First-principles data

compound & space group & case & method & remark & result \\
\hline
molybdenite (MoS$_2$) & P6$_3$/mmc & $\mathrm{C_{S}}$-$\mathrm{Se_{S}}$ pair, 2H polytype, at the measured lattice, charge 0, C3v symmetry, atom: the defect's C, with 3 Mo as neighbours & r2SCAN & - & Einstein frequency along the stiffest axis (all other atoms fixed) 611 cm-1; Einstein wavenumber along the intermediate principal axis (all other atoms fixed) 604 cm-1; Einstein-oscillator wavenumber ν̃_E for one atom vibrating along its axis of smallest force constant in an otherwise rigid lattice 553 cm-1 \\
baddeleyite (ZrO$_2$) & - & $\mathrm{Ge_{Zr}}$-$\mathrm{Si_{Zr}}$ pair, charge -2, C1 symmetry, atom: the defect's Si, with 4 O as neighbours & r2SCAN & the structure may be metastable in r2SCAN & Einstein frequency along the stiffest axis (all other atoms fixed) 684 cm-1; Einstein wavenumber along the intermediate principal axis (all other atoms fixed) 636 cm-1; Einstein-oscillator wavenumber ν̃_E for one atom vibrating along its axis of smallest force constant in an otherwise rigid lattice 544 cm-1 \\
beta-Ga2O3 & C2/m & Al on Ga's site next to Be on Ga's site, charge 0, at a 6-fold site of Ga and a 4-fold site of Ga, C1 symmetry, atom: the defect's Al, with 6 O as neighbours & r2SCAN & - & Einstein frequency along the stiffest axis (all other atoms fixed) 434 cm-1; Einstein wavenumber along the intermediate principal axis (all other atoms fixed) 432 cm-1; Einstein-oscillator wavenumber ν̃_E for one atom vibrating along its axis of smallest force constant in an otherwise rigid lattice 378 cm-1 \\
wurtzite GaN & P63mc & Ca on Ga's site next to interstitial Be, charge +1, C1 but nearly Cs symmetry, atom: the defect's Be, with 3 N and 5 Ga as neighbours & r2SCAN & further local modes may be missing & Einstein frequency along the stiffest axis (all other atoms fixed) 876 cm-1; Einstein wavenumber along the intermediate principal axis (all other atoms fixed) 707 cm-1; Einstein-oscillator wavenumber ν̃_E for one atom vibrating along its axis of smallest force constant in an otherwise rigid lattice 513 cm-1 \\
c-BN & - & $\mathrm{Mg_{B}}$-$\mathrm{Si_{B}}$ pair, charge 0, C1 but nearly Cs symmetry, atom: the defect's Si, with 4 N as neighbours & PBEsol at r2SCAN's lattice & - & Einstein frequency along the stiffest axis (all other atoms fixed) 717 cm-1 \\
AlN & - & $\mathrm{Ge_{Al}}$-$\mathrm{O_{N}}$ pair, charge 0, Cs symmetry, atom: the defect's O, with 3 Al as neighbours & PBEsol at r2SCAN's lattice & - & Einstein frequency along the stiffest axis (all other atoms fixed) 620 cm-1 \\
diamond (C) & - & $\mathrm{O_{C}}$-$\mathrm{O_{C}}$ pair, charge +1, Cs symmetry, atom: the defect's O with the shorter distance to its nearest C, with 2 C as neighbours & HSE06 at r2SCAN's lattice & - & highest local vibrational mode (LVM) frequency with only this atom allowed to move (96-site supercell, single-k-point sampling) 886 cm-1 \\
4H-SiC & - & $\mathrm{B_{C}}$-$\mathrm{B_{Si}}$ pair, 4H polytype, charge 0, Cs symmetry, atom: the defect's B nearest to Si, with 3 Si as neighbours & r2SCAN & - & Einstein frequency along the stiffest axis (all other atoms fixed) 812 cm-1; Einstein wavenumber along the intermediate principal axis (all other atoms fixed) 802 cm-1; Einstein-oscillator wavenumber ν̃_E for one atom vibrating along its axis of smallest force constant in an otherwise rigid lattice 406 cm-1 \\
2H-WSe$_2$ & - & $\mathrm{O_{Se}}$-$\mathrm{H_{i}}$ pair, 2H polytype, at the measured lattice, charge +1, C3v symmetry, atom: the defect's O, with 1 H and 3 W as neighbours & r2SCAN & - & Einstein frequency along the stiffest axis (all other atoms fixed) 992 cm-1; Einstein wavenumber along the intermediate principal axis (all other atoms fixed) 459 cm-1; Einstein-oscillator wavenumber ν̃_E for one atom vibrating along its axis of smallest force constant in an otherwise rigid lattice 456 cm-1 \\
GaP & - & $\mathrm{Mg_{Ga}}$-$\mathrm{O_{P}}$ pair, charge -1, Cs symmetry, atom: the defect's O, with 2 Ga and 1 Mg as neighbours & r2SCAN & - & Einstein frequency along the stiffest axis (all other atoms fixed) 475 cm-1; Einstein wavenumber along the intermediate principal axis (all other atoms fixed) 451 cm-1; Einstein-oscillator wavenumber ν̃_E for one atom vibrating along its axis of smallest force constant in an otherwise rigid lattice 220 cm-1 \\
AlAs & - & $\mathrm{C_{As}}$-$\mathrm{H_{i}}$ pair, charge -2, C2v symmetry, atom: the defect's C, with 4 Al as neighbours & r2SCAN & - & Einstein frequency along the stiffest axis (all other atoms fixed) 656 cm-1; Einstein wavenumber along the intermediate principal axis (all other atoms fixed) 621 cm-1; Einstein-oscillator wavenumber ν̃_E for one atom vibrating along its axis of smallest force constant in an otherwise rigid lattice 495 cm-1 \\
theta-Al$_2$O$_3$ & - & $\mathrm{Si_{Al}}$-$\mathrm{Vac_{Al}}$ pair, charge -2, C2h symmetry, atom: the defect's Si, with 6 O as neighbours & HSE06 at r2SCAN's lattice & - & Einstein frequency along the stiffest axis (all other atoms fixed) 654 cm-1 \\
HfO2 & Pca21 & Ti on Hf's site next to interstitial H, charge -3, C1 symmetry, atom: the defect's H, with 2 Hf and 5 O as neighbours & r2SCAN & - & Einstein frequency along the stiffest axis (all other atoms fixed) 1549 cm-1; Einstein wavenumber along the intermediate principal axis (all other atoms fixed) 1395 cm-1; Einstein-oscillator wavenumber ν̃_E for one atom vibrating along its axis of smallest force constant in an otherwise rigid lattice 1042 cm-1 \\